First-principles data

According to transition-state theory on r²SCAN+rVV10, WOCl4 adsorbed on a full inhibitor layer of butanethiol (bound by BuSH → C4H9* + S* + ½ H2; 2.7 per nm²) on clean W(110) surface (surface cell area 1.48 nm²) (remark: not checked against measurements; each molecule is taken to wait as the bound ion; the adsorbed precursor is ionized, so this holds only at about one per cell; with estimated vibrations) has an Arrhenius activation energy for molecular desorption (400 °C) of 1.47 eV, a base-10 logarithm of the Arrhenius A factor for non-dissociative desorption in s⁻¹ at 400 °C of 16.7, a log10[k_des,mol (s⁻¹)] at 250 °C of 2.5, a log10[k_des,mol (s⁻¹)] at 400 °C of 5.7 and a log10[k_des,mol (s⁻¹)] at 550 °C of 7.7. At the transition-state theory on optB88-vdW//r²SCAN+rVV10 level, Mo(CO)6 adsorbed on a full inhibitor layer of hexafluoroacetylacetone (enol) (bound by Hhfac + NH2* → C5HO2F6* + NH3; 1.7 per nm²), less one molecule per cell, on a-Si₃N₄ with 4.3 NH₂/nm² and 4.3 NH/nm² (surface cell area 1.16 nm²) (remark: not checked against measurements; one patch of a glass that a learned potential made; the slab has a lower form; with estimated vibrations) shows an Arrhenius activation energy for molecular desorption (250 °C) of 0.78 eV, a log10[k_des,mol (s⁻¹)] at 150 °C of 7.2, a log10[k_des,mol (s⁻¹)] at 250 °C of 8.9 and a log10[k_des,mol (s⁻¹)] at 350 °C of 10.1. At the transition-state theory on rev-vdW-DF2//r²SCAN+rVV10 level, HfCl4 adsorbed on a full inhibitor layer of pyridine (bound by pyridine → C5H4N* + ½ H2; 4.7 per nm²), less one molecule per cell, on clean Cu(111) surface (surface cell area 1.48 nm²) (remark: not checked against measurements; it binds more strongly between the inhibitors; rates may be too high at low temperature; with estimated vibrations) shows an Arrhenius activation energy for molecular desorption (250 °C) of 0.50 eV, a log10[k_des,mol (s⁻¹)] at 150 °C of 10.0, a log10[k_des,mol (s⁻¹)] at 250 °C of 11.2 and a log10[k_des,mol (s⁻¹)] at 350 °C of 11.9. According to transition-state theory on rev-vdW-DF2//r²SCAN+rVV10, tetrakis(dimethylamido)hafnium adsorbed on a full inhibitor layer of aniline (bound by aniline → C6H6N* + ½ H2; 2.6 per nm²), less one molecule per cell, on clean Mo(110) surface (surface cell area 1.54 nm²) (remark: not checked against measurements; with estimated vibrations) has an Arrhenius activation energy for molecular desorption (250 °C) of 0.76 eV, a log10[k_des,mol (s⁻¹)] at 150 °C of 10.1, a log10[k_des,mol (s⁻¹)] at 250 °C of 11.8 and a log10[k_des,mol (s⁻¹)] at 350 °C of 13.0. At the transition-state theory on r²SCAN+rVV10 level, bis(ethylcyclopentadienyl)ruthenium adsorbed on a full inhibitor layer of 3-hexyne (bound by hexyne + H* → C6H11*; 2.5 per nm²) on a-HfO₂ with an OH site density of 6.7 sites/nm² (surface cell area 1.19 nm²) (remark: not checked against measurements; one patch of a glass that a learned potential made; with estimated vibrations) shows an Arrhenius activation energy for molecular desorption (250 °C) of 0.66 eV, a base-10 logarithm of the Arrhenius A factor for non-dissociative desorption in s⁻¹ at 250 °C of 18.2, a log10[k_des,mol (s⁻¹)] at 150 °C of 10.3, a log10[k_des,mol (s⁻¹)] at 250 °C of 11.9 and a log10[k_des,mol (s⁻¹)] at 350 °C of 12.9. According to transition-state theory on rev-vdW-DF2//r²SCAN+rVV10, MoCl5 adsorbed on a full inhibitor layer of butanal (bound by butanal → C4H7O* + ½ H2; 3.8 per nm²) on clean Ru(0001) surface (surface cell area 1.57 nm²) (remark: not checked against measurements; it binds more strongly between the inhibitors; the adsorbed precursor is ionized, so this holds only at about one per cell; with estimated vibrations) has an Arrhenius activation energy for molecular desorption (400 °C) of 0.99 eV, a log10[k_des,mol (s⁻¹)] at 250 °C of 7.3, a log10[k_des,mol (s⁻¹)] at 400 °C of 9.4 and a log10[k_des,mol (s⁻¹)] at 550 °C of 10.8. According to transition-state theory on optB88-vdW//r²SCAN+rVV10, RuO4 adsorbed on bare TiN(100) surface (surface cell area 1.16 nm²) (remark: not checked against measurements; the adsorbed molecule has a nearly broken bond) has an Arrhenius activation energy for molecular desorption (250 °C) of 7.64 eV, a log10[k_des,mol (s⁻¹)] at 150 °C of -73.5, a log10[k_des,mol (s⁻¹)] at 250 °C of -56.1, a log10[k_des,mol (s⁻¹)] at 350 °C of -44.3 and a log10[k_des,mol (s⁻¹)] at 450 °C of -35.8. According to transition-state theory on HSE06-D3(BJ)//r²SCAN+rVV10, W(CO)6 adsorbed on a full inhibitor layer of aniline (bound by aniline + OH* → C6H6N* + H2O; 4.5 per nm²), less one molecule per cell, on a-Al₂O₃ with an OH site density of 7.2 sites/nm² (surface cell area 1.11 nm²) (remark: not checked against measurements; one patch of a glass that a learned potential made; the slab has a lower form; with estimated vibrations) has an Arrhenius activation energy for molecular desorption (250 °C) of 0.49 eV, a log10[k_des,mol (s⁻¹)] at 150 °C of 10.7, a log10[k_des,mol (s⁻¹)] at 250 °C of 11.9 and a log10[k_des,mol (s⁻¹)] at 350 °C of 12.6.